Simulation summary

We ran r2SCAN+U on Ba2FeAuO6 (Fm-3m, #225) and found that its maximum local moment m_max is 3.81 Bohr magnetons, its magnetic polarization J is 0.00 T and its min(E_non-FM) − E_FM is -152 meV per magnetic atom.